When Al4Ga2Sr in #65 is calculated with r2SCAN meta-GGA (remark: doubtful: the k-mesh, or the interpolation on it, may be too coarse), the lattice constant a is 4.358 Å and the c lattice constant is 4.176 Å.
When γ-GeTe in #62 ((001) in-plane biaxial strain of +3%) is calculated with r²SCAN+rVV10, the lattice constant a is 12.40 Å, the lattice parameter b is 4.307 Å, the c lattice constant is 4.247 Å, the ρ is 5.863 g/cm^3, the average nearest-neighbor distance ⟨d_NN⟩ is 2.789 Å and the shortest Te–X distance (X in the first shell) is 2.789 Å. In the lab, unstrained GeTe (rhombohedral, low-temperature, R3m) shows a density of 6.2 g/cm³ (experimental density).